According to HLE17, W substituting for Ti in TiAg4 in C2/m (1 in 6) has a density of states within about 0.4 eV of the Fermi level of 0.876 states/eV per atom.
At the HSE level, a Fe-for-Cu substitution (Fe_Cu) in Au₃Cu₂ in I4/mmm (sublattice concentration 1/10) shows a density of states within about 0.4 eV of the Fermi level of 0.267 states/eV per atom, a spin polarisation near the Fermi level of -16.75 %, a net spin moment of the cell of 3.427 μB and a largest spin moment on one atom of 3.403 μB.
According to optB88-vdW, Pd4Cu3In2 in C2/m has a density of states within about 0.4 eV of the Fermi level of 0.357 states/eV per atom.
At the SOGGA level, Ti2TaNb3 in P-1 shows a density of states within about 0.4 eV of the Fermi level of 1.485 states/eV per atom.
At the rVV10 level, a neutral vacancy on the Se sublattice (V_Se) (site 3 of 4) in ordered Hf₀.₇₅Ti₀.₂₅Se₂ in P-3m1 (calculated in a cell of 36 atoms) shows a density of states within about 0.4 eV of the Fermi level of 0.329 states/eV per atom.
According to GGA-PBEsol, BaSr₂Ag₃O₆ in C2/m has a density of states within about 0.4 eV of the Fermi level of 0.170 states/eV per atom.
At the HSE03 level, a Ti-for-Cr substitution (Ti_Cr) in CrIr₃ in Pm-3m (sublattice concentration 1/8) shows a density of states within about 0.4 eV of the Fermi level of 0.569 states/eV per atom, a spin polarisation near the Fermi level of 34.40 %, a net spin moment of the cell of 10.44 μB and a largest spin moment on one atom of 2.928 μB.
At the MS1 level, a Mg-for-In substitution (Mg_In) (site 1 of 3) in Pt₃In₂ in P6₃/mmc (sublattice concentration 1/16) shows a density of states within about 0.4 eV of the Fermi level of 0.270 states/eV per atom.
According to GGA-PBEsol, an Al-for-Ge substitution (Al_Ge) in BaAu₃Ge in C2/m (sublattice concentration 1/6) has a density of states within about 0.4 eV of the Fermi level of 0.377 states/eV per atom.
At the r²SCAN level, the neutral O self-interstitial (Oᵢ) in FeBiO₄ in Cmmm (calculated in a cell of 24 atoms) shows a density of states within about 0.4 eV of the Fermi level of 0.191 states/eV per atom, a spin polarisation near the Fermi level of -9.47 % and a largest spin moment on one atom of 3.944 μB.
At the PBEsol+D3(BJ) level, In₅AlAs₃Sb₃ in Amm2 shows a density of states within about 0.4 eV of the Fermi level of 0.378 states/eV per atom.
According to r²SCAN, an As-for-P substitution (As_P) in BaPt₂P in I4₁/amd (sublattice concentration 1/8) has a density of states within about 0.4 eV of the Fermi level of 0.341 states/eV per atom.